DFT results

When Sc₂InAl₂N₅ (Immm) (+3% uniaxial strain along [100], other dimensions held) is calculated with PBEsol, the hole mass (harmonic mean over directions) is 0.575 m_e, the energy relative to the unstrained cell is 12.47 meV/atom and the uniaxial stress, positive in tension is 12.59 GPa.
When Cd₄SnSiO₈ (F4̄3m) is calculated with PBE (remark: doubtful), the hole mass (harmonic mean over directions) is 1.389 m_e.
When InAlO3 (C2/m) (+1.5% uniaxial strain along [001]) is calculated with WC (remark: doubtful), the hole mass (harmonic mean over directions) is 3.663 m_e.
When sodium lanthanum titanate (P4/mmm) (on the lattice of NaLaZr2O6) is calculated with PBE (remark: doubtful), the hole mass (harmonic mean over directions) is 1.648 m_e.
We ran PBEsol on MgHf₂O₅ (Cmcm) (at 5 GPa) (remark: doubtful) and found that its hole mass (harmonic mean over directions) is 0.996 m_e.
We ran PBE on HfGeSi₄N₈ (Pm) (-2.4% biaxial strain in the (001) plane) (remark: doubtful) and found that its hole mass (harmonic mean over directions) is 1.271 m_e.
When zinc telluride (P6₃mc) (+0.75% uniaxial strain along [11-20]) is calculated with PBEsol, the hole mass (harmonic mean over directions) is 0.202 m_e, the energy relative to the unstrained cell is 0.247 meV/atom and the uniaxial stress, positive in tension is 0.499 GPa. In experiments on unstrained ZnTe (phase not stated), the hole mass is 0.6 m_e (weighted average).
We ran PBE+U on PbTi₂SnO₆ (P4/mmm) and found that its hole mass (harmonic mean over directions) is 0.401 m_e.
We ran PBE on GaAl₂F₉ (P3̄m1) (remark: doubtful) and found that its hole mass (harmonic mean over directions) is 2.381 m_e.
We ran GLLB-SC on chalcopyrite copper aluminum disulfide and found that its hole mass (harmonic mean over directions) is 0.744 m_e. When it is measured, the hole mass is 1.1 m_e (single crystal, heavy holes, topmost valence band V1, from exciton translation mass 1.0-1.3, exciton reflectivity analysis).
We ran PBE on BaPbHfZrO₆ (Pmmm) (remark: doubtful) and found that its hole mass (harmonic mean over directions) is 1.656 m_e.
We ran PBE on zirconium silicate (F4̄3m) (remark: doubtful) and found that its hole mass (harmonic mean over directions) is 2.107 m_e.
We ran PBEsol on Mg₂ZnO₃ (P3̄m1) (+1.6% uniaxial strain along [0001], other dimensions held) and found that its hole mass (harmonic mean over directions) is 1.052 m_e, its energy relative to the unstrained cell is 2.446 meV/atom and its uniaxial stress, positive in tension is 5.134 GPa.
We ran PBE+D2 on a freestanding sheet of GePH₆F (remark: doubtful) and found that its hole mass (harmonic mean over directions) is 4.967 m_e.
When SnPtS₄ (P3m1) (+1.6% biaxial strain in the (0001) plane) is calculated with PBE+D3(BJ) (remark: doubtful), the hole mass (harmonic mean over directions) is 1.136 m_e.
When β-silicon nitride (-1.6% uniaxial strain along [0001]) is calculated with PBE, the hole mass (harmonic mean over directions) is 1.093 m_e, the energy relative to the unstrained cell is 4.325 meV/atom and the uniaxial stress, positive in tension is -8.095 GPa.